Task: estimate the transition-state theory on HSE06-D3(BJ)//r²SCAN+rVV10 result for the reaction Ge2H6(g) → Ge2H5* + H* (dissociative adsorption; Ge2H5 goes to the Ge atom and H to the Si atom) at neighbouring atoms of two dimers in one row (bare Si and bare Ge) on clean (001) surface of silicon with 2×1 periodicity (surface cell area 2.36 nm²) (remark: r2SCAN+rVV10 missed its lab check on barriers).
Answer: log10 of the reaction rate per free site in s⁻¹ from the gas at 1 Torr and 400 °C 4.2, log10 of the reaction rate per free site in s⁻¹ from the gas at 1 Torr and 600 °C 3.5, log10 of the reaction rate per free site in s⁻¹ from the gas at 1 Torr and 800 °C 3.1, log10 of the reaction rate per free site in s⁻¹ from the gas at 1 Torr and 1000 °C 2.8, common logarithm of the rate constant in s⁻¹ for the adsorbed reactant to cross the barrier at 400 °C 9.0 and common logarithm of the rate constant in s⁻¹ for the adsorbed reactant to cross the barrier at 600 °C 9.6

Task: estimate the transition-state theory on rev-vdW-DF2//r²SCAN+rVV10 result for the reaction H(g) + Cl* → HCl(g) (abstraction by a radical) at a surface Si atom on chlorine-terminated Si(001)-2×1 surface, in-plane strain −3.0% (positive = tensile) (surface cell area 2.22 nm²) (remark: r2SCAN+rVV10 missed its lab check on barriers).
Answer: log10 of the reaction rate per free site in s⁻¹ from the gas at 1 Torr and 400 °C 5.4 and log10 of the reaction rate per free site in s⁻¹ from the gas at 1 Torr and 600 °C 5.5

Task: estimate the transition-state theory on HSE06-D3(BJ)//r²SCAN+rVV10 result for the etch step (*O)3SiF + CH2F2(g) → (*O)2SiF2 + *OCH2F (CH2F2 breaking the Si-O back bond) on hydroxylated α-cristobalite SiO2(101) with 4.9 single silanols per nm² (surface unit cell of 1.63 nm²) (remark: r2SCAN+rVV10 missed its lab check on barriers).
Answer: log10 of the reaction rate per free site (s⁻¹) from the gas at 1 Torr and 25 °C -42.5, log10 of the reaction rate per free site (s⁻¹) from the gas at 1 Torr and 250 °C -23.6, log10 of the reaction rate per free site (s⁻¹) from the gas at 1 Torr and 600 °C -13.3, lg(k/s⁻¹) at 25 °C, reactant already adsorbed -37.3, lg(k/s⁻¹) at 250 °C, reactant already adsorbed -16.3 and lg(k/s⁻¹) at 600 °C, reactant already adsorbed -5.1